Simulation summary

[r2SCAN+U] trigonal Pt2TiO6 (P321, No. 150), (01-11) surface plane (remark: may be polar): surface energy = 1.55 J/m2
[r2SCAN] monoclinic RbIrNbO6 (Cm, No. 8), (001) surface plane (remark: may be polar): surface energy = 0.68 J/m2
[r2SCAN] hexagonal Y3GaN2 (P6_3/mmc, No. 194), (0001) surface plane: surface energy = 1.60 J/m2
[r2SCAN] orthorhombic KNbO2F2 (Pbcm, No. 57), (120) surface plane: surface energy = 0.41 J/m2
[r2SCAN] monoclinic ZrMo2N4 (Cc, No. 9), (111) surface plane (remark: may be polar): surface energy = 2.62 J/m2
[r2SCAN] cubic KBaSb (F-43m, No. 216), (211) surface plane: surface energy = 0.46 J/m2
[r2SCAN] monoclinic Ba2MgO3 (C2/c, No. 15), (010) surface plane: surface energy = 0.61 J/m2
[r2SCAN+U] inverse trirutile Cr2WO6 (P42/mnm), (001) surface: surface energy = 1.66 J/m2
[r2SCAN] hexagonal Ba3Ir2O9 (P-6m2, No. 187), (0001) surface plane: surface energy = 0.40 J/m2
[r2SCAN] Be2GaO2(BO3) (Imma), (130) surface (remark: may be polar): surface energy = 1.23 J/m2
[r2SCAN] rhombohedral silver chromium disulfide (R3m, No. 160), (10-11) surface plane: surface energy = 0.67 J/m2
[r2SCAN+rVV10] tetragonal In2BiTe (P4/mmm, No. 123), (110) surface plane: surface energy = 0.40 J/m2
[r2SCAN] CrSi2-type niobium digermanide, (0001) surface plane: surface energy = 1.86 J/m2
[r2SCAN] orthorhombic Sr2CaTi3Pd6Sb6 (Fdd2, No. 43), (001) surface plane (remark: may be polar): surface energy = 1.00 J/m2
[r2SCAN+rVV10] monoclinic ordered Cs2.5Rb0.5InBiAs (Cm, No. 8), (010) surface plane: surface energy = 0.47 J/m2
[r2SCAN] tetragonal BaAg2O2 (I4_1/amd, No. 141), (211) surface plane (remark: perhaps lowered by a distortion): surface energy = 0.74 J/m2
[r2SCAN+rVV10] triclinic CsI2Cl5 (P-1, No. 2), (010) surface plane: surface energy = 0.12 J/m2
[r2SCAN] orthorhombic AgHg2PO4 (Pbam, No. 55), (021) surface plane: surface energy = 0.51 J/m2
[r2SCAN] cubic BaSiC (F-43m, No. 216), (111) surface plane: surface energy = 0.39 J/m2
[r2SCAN+rVV10] tetragonal CuBe2AlTe4 (I-42m, No. 121), (110) surface plane: surface energy = 0.55 J/m2
[r2SCAN+rVV10] S (R-3), (41-50) surface: surface energy = 0.19 J/m2
[r2SCAN] tetragonal ordered TcGa0.5Al0.5Si (P4mm, No. 99), (102) surface plane (remark: may be polar): surface energy = 2.32 J/m2
[r2SCAN] chalcopyrite BeSnP2, (213) surface plane (remark: may be polar): surface energy = 1.09 J/m2
[r2SCAN] orthorhombic RbPd2P2 (Cmcm, No. 63), (001) surface plane: surface energy = 0.35 J/m2